First-principles data

3-atom Co nucleus on H-terminated Si(111) (1 H per top Si), lowest-energy configuration found, surface reaction allowed / r2SCAN+rVV10 (remark: an atom lies within the surface; the lowest form lies wholly beneath the top layer; it reacts with the surface, and a lower structure may well be missing) / shortest interatomic distance to Si in the surface 2.26 angstrom / net spin magnetisation of the cluster by Hirshfeld partitioning 2.7 μ_B